Simulation summary

With r2SCAN molecular dynamics, we obtain for the recoil ejection of CuCl from the surface of initially bare Cu(111), then modified (added Cl: 6.1 per nm²) (kick along the outward normal to the group CuCl as a whole with ligands that it shared with its neighbours, which has 9 Cu-Cu and 2 Cl-Cu bonds to the surface and whose Cu lies 1.86 Å below the highest atom, 0.66 nm² cell at 0 K, one trajectory after a recoil of 6.766 eV) a CuCl displacement along the outward normal at t = 125.63 fs of 3.55 angstrom, a CuCl displacement along the outward normal at t = 147.58 fs of 4.02 angstrom, a CuCl displacement along the outward normal at t = 176.81 fs of 4.57 angstrom, a CuCl displacement along the outward normal at t = 203.26 fs of 5.00 angstrom, a CuCl displacement along the outward normal at t = 243.45 fs of 5.52 angstrom and a CuCl displacement along the outward normal at t = 292.35 fs of 6.02 angstrom.

Calculations on S at an Ir site of the metastable coincidence interface joining the (110) face of IrAl to the O-terminated (0001) face of α-quartz SiO2 (1 solute per 1.27 nm², 10:6 surface unit cell match, twist angle 0°, SiO2 strain 1.4% and -0.6%) with PBEsol (remark: the same calculation in r2SCAN missed its lab check; an idealized interface, with no sites tried inside the SiO2; the partner has distorted; the clean interface may be only metastable; the fracture surfaces are metastable; the conductor would break within itself first; the bare oxygen-rich face may have a lower form) yield a solute-induced change in the work of separation per solute atom in the Rice-Wang model, solute on the IrAl side after fracture (negative = embrittling) of -1.82 eV.

Calculations on the Ga_Si–Cr_i center in diamond cubic silicon (Fd-3m) (charge 0, spin 5/2, about C3v symmetry, nucleus: Cr with 9 Si at 2.50 to 2.76 Å and 1 Ga at 2.51 Å, part of the defect and with the most spin) with HSE06 (remark: transition-metal guests' couplings missed their lab check; the orbital term is left out, and may be large) yield a Fermi contact hyperfine coupling of ⁵³Cr of 17.5 MHz and a ⁵³Cr dipolar hyperfine coupling A_dip (A∥ = A_iso + 2A_dip) of -0.15 MHz.

With r2SCAN, we obtain for Ga_Si at the Si core of the vacancy-type Frank partial dislocation in silicon carbide (SiC) (P63mc) (4H, 1/4[0001] Burgers vector, ⟨11-20⟩ line, (0001) fault, lowest core configuration found, one defect per 12.3 Å of dislocation line) (remark: this method missed its lab check in Si; the clean core has a lower form, which was corrected for) a binding energy to the dislocation (positive = attractive) at a Fermi level 0.57 eV above the VBM of 2.11 eV and a binding energy to the dislocation (positive = attractive) at a Fermi level 1.74 eV above the VBM of 0.73 eV.

Calculations on B3-type GaN with cation-site occupancies of 25% Mg and 8.33% Mo (0 GPa, Ga32Mg12Mo4N48 quasirandom supercell, single configuration) with LDA (remark: not checked against measurements) yield a total energy difference with respect to the wurtzite phase of -19.4 meV per formula unit.

With HSE06 on r2SCAN geometries, we obtain for a Zn atom (bonded to 4 O; 3.77 Å from the defect) at interstitial H (charge -1; as H on metal; nearest metals Zn at 1.7 Å, Zn at 1.8 Å, Zn at 1.9 Å, Ga at 3.5 Å and In at 3.5 Å) in amorphous 2:1:3 indium-gallium-zinc oxide (remark: such values missed their lab check; a learned potential made the glass; usually not the lowest form at this charge; includes a lasting rearrangement of the glass) a ⁶⁷Zn quadrupolar coupling constant C_Q of -27.3 MHz.

With r2SCAN-D4//ωB97X-D3(BJ), we obtain for the gas-phase dissociation Co(MeCp)(C4H6) → Co(MeCp) + 1,3-C4H6 (ligand: butadiene) (remark: not checked against measurements) a bond dissociation energy at 0 K of 3.25 eV.

Calculations on Gd-substituted Pbca Hf0.5Zr0.5O2 (antipolar orthorhombic), Gd/(all cations) = 12.5%, compensating O vacancy site fraction = 3.12% (epitaxially strained to the (001) plane of the polar phase at +2% biaxial strain, in its own lowest-energy orientation, single Hf14Zr14Gd4O62 SQS) with r2SCAN+rVV10 yield a V per cation of 34.88 Å3 and an in-plane film stress, averaged over the two in-plane directions (tensile > 0) of 5.7 GPa.

Calculations on a surface Ni atom (bonded to 5 Si, and to B of the adsorbate; 0.1 Å below the adsorbate-free surface's top heavy atom) beside intact adsorbed BH3 on pristine NiSi(010) in the Pnma setting with b as the smallest lattice parameter (areal coverage of 0.89 per square nanometer) with RPBE ΔSCF on r2SCAN+rVV10 geometries (remark: its lab check passed, but had no case like this; the thin slab distorts; the surface is metastable, as it has a lower form; its calibration, in a metal, may not carry over) yield a Ni 2p3/2 core-level binding energy (CLBE, Fermi-level reference, aligned to one measured peak) of 853.09 eV.

With RPBE//rev-vdW-DF2, we obtain for the TaI* → Ta* + I* step on Si-terminated TaSi2(10-12) carrying a preadsorbed silicon density of 15.7 per nm² (surface cell area 1.53 nm²) (remark: the surface itself rearranges; the layer rearranges into a lower form than its reference; an adsorbed state may be short-lived; counts from the reactant's rearranged layer; the top may be too high, as its layer is in a higher form than the reactant's; the layer is metastable) an Ea,rev (from separately adsorbed products) of 0.04 eV.

With CCSD(T)//ωB97X-D3(BJ), we obtain for the gas-phase dissociative electron attachment e⁻ + GaCl2(OiPr) → GaCl(OiPr) + Cl⁻ (remark: not checked against measurements) a thermodynamic threshold (T = 0 K) of 0.75 eV.

With r2SCAN, we obtain for trinickel silicide (Ni3Si) (Pm-3m) a bulk modulus B0 of 240 GPa.